{"compound": "gas-phase dissociative electron attachment e⁻ + GeMe3(OSiH3) → GeMe3⁻ + SiH3O", "method": "PBE0-D3(BJ)//ωB97X-D3(BJ)", "remark": "not checked against measurements", "thermodynamic threshold energy at 0 K [eV]": 3.53}